DFT results

Calculations on [Ta(CH4N2O)(OH)5] dissolved in water (octahedral, singlet, ligand bound by 1 carbonyl O; ligand, in any protonation state: urea) with ωB97M-V/SMD//B3LYP-D4 with no outer waters yield a Wiberg bond order from Ta to the ligand's carbonyl O of 0.37, a smallest WBI between Ta and coordinated OH⁻ of 0.70 and a max. WBI(Ta–OH) of 0.87.